## a-InZnO (In:Zn = 1:5), Zn atom (bonded to 5 O; 3.70 Å from the defect) at interstitial H (charge +1; as a hydroxyl; nearest metals Zn at 2.2 Å, Zn at 2.3 Å, Zn at 2.5 Å, Zn at 2.8 Å and Zn at 2.9 Å)
r2SCAN results
remark: not checked against measurements; a learned potential made the glass; without the cell's charged background, about 0.2 eV higher per unit of positive charge; with the core hole its sign may differ
initial-state Zn 1s binding-energy shift (relative to its element's mean in the defect-free film): 0.05 eV
initial-state Zn 1s binding-energy shift (relative to the same atom without the defect): 0.14 eV

## reactant-side complex (gas-phase protolysis, AlH(CH3O)(CH3) + CH3OH → AlH(CH3O)2 + CH4), total electron spin 0
PW6B95-D3(BJ)//ωB97X-D3(BJ) results
remark: not checked against measurements
enthalpy at 298 K relative to the separated reactants: -81.8 kJ/mol

## oxygen outdiffusion at the palladium (111) surface, most weakly bound atom of a 10.1 atoms/nm² O adlayer (6 per cell), the rest remaining adsorbed, from its most stable site at a depth of 2.15–4.3 Å to its most stable subsurface site within 2.15 Å of the surface
BEEF-vdW on rescaled rev-vdW-DF2 geometries results
remark: not checked against measurements; the saddle leads to a state with another adatom moved
overall barrier (without zero-point energy): 0.39 eV

## a-InGaZnO (In:Ga:Zn = 1:3:6), O atom (bonded to 2 Ga and 1 Zn; 3.56 Å from the defect) at an O vacancy holding two H (charge +2; as one H on metal and a hydroxyl; the missing O was bonded to 1 Ga and 3 Zn; nearest metals Ga at 1.6 Å, Zn at 2.1 Å, Zn at 2.1 Å, Zn at 2.6 Å and In at 3.4 Å)
LAK on r²SCAN geometries results
remark: such values missed their lab check; a learned potential made the glass
quadrupole coupling C_Q of ¹⁷O: 4.30 MHz

## amorphous In-Ga-Zn oxide (In:Ga:Zn = 3:2:1), In atom (bonded to 6 O; 3.74 Å from the defect) at interstitial H (charge +1; as a hydroxyl; nearest metals Ga at 2.4 Å, Zn at 2.4 Å, Zn at 2.6 Å, In at 2.6 Å and In at 2.7 Å)
r2SCAN results
remark: not checked against measurements; a learned potential made the glass; without the cell's charged background, about 0.2 eV higher per unit of positive charge; with the core hole its sign may differ
initial-state In 1s binding-energy shift (relative to its element's mean in the defect-free film): -0.22 eV
initial-state In 1s binding-energy shift (relative to the same atom without the defect): 0.08 eV

## reaction Al(dmap)Cl2* → AlCl2* + dmap* on Al/Cu-terminated η2-CuAl(001) (axes b < c < a), dmap: 1-dimethylamino-2-propoxide
harmonic transition-state theory on optB88-vdW//rev-vdW-DF2 results
remark: the same calculation in rev-vdW-DF2 missed its lab check on barriers; the surface itself rearranges; DFT didn't follow the whole path
log10 of the forward rate constant in s⁻¹ (200 °C): 3.6
log10 of the forward rate constant in s⁻¹ (300 °C): 5.3
log10 of the forward rate constant in s⁻¹ (400 °C): 6.5
log10 of the backward rate constant in s⁻¹ (300 °C, per site at unit coverages): 7.5
log10 of the reaction probability per collision from the gas (300 °C): 0.0

## gas-phase complex formed between HfF4 and (CH3)2NNH2 before protolysis releases HF and leaves Hf(CH3N(CH3)NH)F3, total electron spin 0
ωB97X-D3(BJ) results
Hf-F distance (bond that the reaction breaks): 1.97 Å
Hf-F Mayer bond order (bond that the reaction breaks): 0.81
H-N distance (bond that the reaction breaks): 1.01 Å
H-N Mayer bond order (bond that the reaction breaks): 0.95
Hf-N distance (bond that the reaction forms): 2.37 Å
Hf-N Mayer bond order (bond that the reaction forms): 0.57

## CpHf(NMe2)3 adsorbed on clean Rh(111), molecularly adsorbed at 1.01 per nm²
rev-vdW-DF2 results
remark: the same calculation in r2SCAN+rVV10 missed its lab check; partly dissociated, with a bond stretched by over 18%
adsorption energy (negative if bound): -3.38 eV

## a-InGaZnO (In:Ga:Zn = 5:1:6), In atom (neighbours O at 2.10, 2.17, 2.17 and 2.39 Å; H at 1.79 Å; nearest metal Zn at 3.02 Å; 1.79 Å from the defect) at an O vacancy with one H 2.7 Å away (charge -1; as H on metal; the missing O was bonded to 2 In and 2 Zn; the metals nearest to the vacant site are In at 1.7 Å, Zn at 1.9 Å, In at 2.0 Å, Zn at 2.7 Å and Ga at 3.6 Å)
r²SCAN ΔSCF results
remark: not checked against measurements; a learned potential made the glass; it may ionize in a larger cell; metals trap two of the electrons, and in HSE06 such forms are almost never as stable as charge +1; without the cell's charged background, about 0.2 eV higher per unit of positive charge
core-level In 3d binding-energy shift (relative to its element's mean in the defect-free film): -0.17 eV

## Ge(100)-(2×1), with one OH and one H on each dimer, and every OH on the same side of the row, surface O atom (bonded to Ge, and to Ta of the adsorbate; level with the adsorbate-free surface's top heavy atom) beside the adsorbed product of the step O-H* + Ta(NMe2)5 → O-Ta(NMe2)4* + HNMe2, coverage 0.78 per nm²
PBEsol ΔSCF on r²SCAN+rVV10 geometries results
remark: its lab check passed, but had no case like this; the product may have lower forms
core-level O 1s binding energy (from the vacuum level of the adsorbate-free surface, calibrated to one measured line): 534.49 eV

## monoclinic HfO2 (space group P21/c), Nb on Hf's site next to Sc on Hf's site, charge -1, spin 1/2, about C1 symmetry, nucleus: Hf with 7 O at 2.02 to 2.26 Å, 3.39 Å from the atom with the most spin
DD-PBE0 on HSE06 geometries results
net spin on the atom (in its Voronoi cell): 0.007 electrons

## bixbyite In2O3 (space group Ia-3, no. 206), Br(O) defect, charge +2, spin 1/2, about C1 symmetry, nucleus: In with 6 O at 2.11 to 2.27 Å, 2.27 Å from the atom with the most spin
HSE06 results
remark: the isotropic part lacks core polarization
principal ¹¹⁵In hyperfine value (smallest in size): -64.6 MHz
principal ¹¹⁵In hyperfine value (middle in size): -65.9 MHz
principal ¹¹⁵In hyperfine value (largest in size): -71.8 MHz

## fifth transition state in the aqueous cleavage of the Si-N bond of SiF3-NHSiH3 (a cluster model of silicon nitride) by HF2⁻ with NH4⁺, 3 further explicit waters, etchant at 1 mol/L, its parts already together, associative path; at this point: Si-N breaks
B3LYP-D4/C-PCM results
Si-N distance (bond to the leaving group): 3.166 Å
magnitude of the imaginary frequency: 63 cm-1

## amorphous InGaZnO4 slab bearing 6.9 OH per square nanometer of surface, band of the bend of OH bonded to Ga and Ti (the higher in wavenumber of 2 such; one mode per cell) at the reacting site after the step O-H* + TiCl4 → O-TiCl3* + HCl, 1.2 nm² per periodic cell
r²SCAN+rVV10 results
remark: not checked against measurements; one small patch, and a learned potential made the glass; the product may have lower forms
infrared intensity (per cell, field normal to the surface): 31 km/mol

## O vacancy with added H and OH near the interface of Si4O5N2 on Si(001), depth in a-Si4O5N2 = 0.3 Å, relative to interface 1
r2SCAN results
remark: one site in one model; shallow levels aren't counted; a lower structure may be missing; its depth differs with its charge
stable charge across the gap of Si: 0.00 e

## Ru(0001), with a quarter layer of O in hcp hollows (2×2), O atom (bonded to C; one of 3 alike) of intact adsorbed Cr(CO)6, coverage 0.99 per nm²
r²SCAN ΔSCF on r²SCAN+rVV10 geometries results
remark: its lab check passed, but had no case like this; at best metastable, as a reacted form is lower
core-level O 1s binding energy (from the Fermi level, calibrated to one measured line): 532.94 eV

## Pca2₁ ZrO2 with 6.25% Er on cation sites, compensated by vacancies on 1.56% of O sites, Zr30Er2O63 SQS (one configuration), (111) film strained biaxially by -2%, collective polarization reversal with role reversal of polar and spacer layers
r2SCAN results
remark: the same calculation in r2SCAN+rVV10 missed its lab check; real films switch at far lower fields
intrinsic coercive field from the path's steepest slope (forward): 6.8 MV/cm
intrinsic coercive field from the path's steepest slope (backward): 4.4 MV/cm

## fluorinated m-ZrO2(-111) with 18.0 F/nm², ligand transfer F* + AlCl(CH3)2 → Cl* + AlF(CH3)2, which hands Cl to a top Zr atom (originally bonded to 5 F and 3 O; already with 2 Cl in place of as many F), 1.33 nm² slab cell
ωB97M-V//r²SCAN+rVV10 results
remark: r2SCAN+rVV10 missed its lab check on barriers; a more strongly bound state lies off this path; the ligand ends on another atom; the starting surface has a lower form; the surface is metastable, as it has a lower form
overall barrier (largest rise from any state to a later one, desorption included): 1.63 eV

## reaction Ir(EtCp)(chd)(g) + 7/2 N2H4(g) → Ir(s) + C6H6(g) + 7 HCN(g) + 9 H2(g), chd: 1,3-cyclohexadiene
optB88-vdW//rev-vdW-DF2 results
remark: this method missed its lab check, putting depositions too far uphill
electronic reaction energy: 7.17 eV
reaction free energy with each gas at 1 bar (200 °C): -3.67 eV
reaction free energy with each gas at 1 bar (300 °C): -5.42 eV
reaction free energy with each gas at 1 bar (400 °C): -7.19 eV

## one Ca atom on free-standing monolayer 1H-WS2 with a vacancy of one W and all its six S neighbours, where it lands, in a periodic sheet of 74 atoms
r²SCAN+rVV10 results
highest filled level relative to the vacuum (on the atom's side): -5.30 eV
lowest empty level relative to the vacuum (on the atom's side): -5.07 eV

## gallium arsenide GaAs, Pd(Ga) defect, charge 0, spin 3/2, about Td symmetry, nucleus: Ga with 4 As at 2.45 Å, 6.94 Å from the atom with the most spin, mean of 12 alike
PBEsol on HSE06 geometries results
remark: the ground state is unsure
net spin on the atom (in its Voronoi cell): 0.001 electrons

## hexagonal niobium silicide NbSi2 (space group P6_222, no. 180), Na(Si) defect
optB86b-vdW on r²SCAN geometries results
remark: not checked against measurements
solution energy (against bulk Na and bulk Si): 3.12 eV

## the aqueous cleavage of the Al-O bond of [AlF2(H2O)3-OH2]⁺ by water, 3 further explicit waters, in pure water, water exchange
DLPNO-CCSD(T)/CBS//B3LYP-D4 plus ωB97M-V/SMD solvation results
remark: this method missed its lab check
Gibbs energy of the reactant complex relative to the separated reactants (25 °C): -6.1 kJ/mol

## Cu3Sn (space group Pmmn), (011) surface, D0a structure, axes b < c < a, 16.0 Å slab, relaxed in the 1×1 cell, cut between atomic planes 0.61 Å apart, with Cu outermost on both sides, for the Cu atom 1.26 Å below the outermost atom
r2SCAN results
outward displacement from the bulk site: -0.11 Å
lateral displacement from the bulk site: 0.16 Å
Bader charge: -0.12 e
shortest Cu-Cu distance: 2.508 Å

## (001)-oriented silicon with a clean 2×1 surface, reaction Al(CH3)3(g) → Al(CH3)2* + CH3* (dissociative adsorption; the two halves go to neighbouring atoms of two dimers in one row) at whichever two nearby dimer atoms give the lowest path (bare Si and bare Si), A_cell = 2.36 nm²
rev-vdW-DF2//r²SCAN+rVV10 results
remark: not checked against measurements
adsorption energy before reaction (negative if bound): -0.92 eV
reaction energy (from the separated reactants to the product, at the best site found): -2.37 eV

## aluminum nitride AlN, Cr(Al) defect, charge -2, spin 5/2, about C3v symmetry, nucleus: Al with 4 N at 1.82 to 1.91 Å, 3.16 Å from the atom with the most spin, mean of 3 alike
HSE06 results
remark: the isotropic part lacks core polarization
principal ²⁷Al hyperfine value (smallest in size): 2.36 MHz
principal ²⁷Al hyperfine value (middle in size): 2.75 MHz
principal ²⁷Al hyperfine value (largest in size): 4.10 MHz

## amorphous In-Ga-Zn oxide (In:Ga:Zn = 1:1:2), O atom (bonded to 2 In and 2 Zn; 3.50 Å from the defect) at an O vacancy (charge +2; the missing O was bonded to 1 Ga and 3 Zn; nearest metals Zn at 1.7 Å, Zn at 2.4 Å, Ga at 2.4 Å, Zn at 3.0 Å and Ga at 3.3 Å)
HSE06 on r²SCAN geometries results
remark: such values missed their lab check; a learned potential made the glass; includes a lasting rearrangement of the glass
quadrupole coupling C_Q of ¹⁷O: -2.54 MHz

## the reactant complex of the gas-phase protolysis IrCl3 + N2H4 → Ir(NH2NH)Cl2 + HCl, triplet
PW6B95-D3(BJ)//ωB97X-D3(BJ) results
remark: not checked against measurements; a run didn't converge; strong spin-orbit coupling is left out
enthalpy at 298 K relative to the separated reactants: -173.5 kJ/mol

## amorphous SiO2 with a free OH surface concentration of 1.4 × 10¹⁴ cm⁻², one impact of a neutral 5 eV F atom, incident along the normal, aimed at a point 0.1 Å from the highest Si atom, on a line that passes 1.28 Å from O at the top and 1.96 Å from H 0.1 Å above the top, slab at 0 K, at the moment of the greatest force on the projectile
r²SCAN+rVV10 on r²SCAN geometries results
remark: not checked against measurements; one trajectory, not a mean; a learned potential made the glass
potential energy (relative to the slab at rest and the projectile far away): 1.81 eV

## first intermediate in the wet etching of silicon nitride by H2F3⁻(aq), modeled as Si-N bond breaking in the Si(NHSiH3)(NH2)2-NHSiH3 cluster, 3 further explicit waters, etchant at 1 mol/L, associative path; at this point: adduct
ωB97M-V/SMD//B3LYP-D4 results
Si-N Wiberg bond order (bond to the leaving group): 0.75
intrinsic atomic orbital charge on the central Si: 1.76 e
intrinsic atomic orbital charge on the leaving N: -1.19 e
Si-F Wiberg bond order (new bond): 0.45

## a-InGaZnO (In:Ga:Zn = 2:1:3), O atom (bonded to 2 In and 2 Zn; to 1 In and 2 Zn without the defect; 2.99 Å from the defect) at an O vacancy (charge 0; the missing O was bonded to 1 In and 3 Zn; nearest metals In at 1.4 Å, Zn at 1.9 Å, Zn at 2.0 Å, Zn at 2.2 Å and Zn at 3.2 Å)
r2SCAN results
remark: such values missed their lab check; a learned potential made the glass
quadrupole coupling C_Q of ¹⁷O: 4.44 MHz
field-gradient asymmetry η: 0.64

## orthorhombic nickel silicide Ni2Si (space group Pnma, no. 62), vacancy-mediated Rh diffusion, Ni sublattice, paired with V_Ni, lattice parameters b < a < c
r2SCAN results
remark: this method missed its lab check
activation energy of diffusion at a fixed vacancy concentration: 1.15 eV